Calculations on a (101̄0)-oriented surface of NiAs-type TiS (8.5 Å thick film) with PBE yield an electron work function of 3.89 eV. With optB86b-vdW, we obtain for a (001)-oriented surface of ordered RuGe₀.₅Si₀.₅ (#4) (14.3 Å thick film) an electron work function of 4.73 eV.